Calculated properties

crystal & system & method & remark & log₁₀ of the rate coefficient in cm³ molecule⁻¹ s⁻¹ at 100 °C in the high-pressure limit & log₁₀ of the rate coefficient in cm³ molecule⁻¹ s⁻¹ at 200 °C in the high-pressure limit & log₁₀ of the rate coefficient in cm³ molecule⁻¹ s⁻¹ at 300 °C in the high-pressure limit & log₁₀ of the rate coefficient in cm³ molecule⁻¹ s⁻¹ at 400 °C in the high-pressure limit \\
\hline
the gas-phase abstraction Cu(acac)2 + NH2 → Cu(CH3C(O)CHC(CH2)O)(acac) + NH3 & acac: acetylacetonate & transition-state theory with Eckart tunneling on ωB97M-V//ωB97X-D3(BJ) & not checked against measurements & -16.4 & -15.8 & -15.4 & -15.0 \\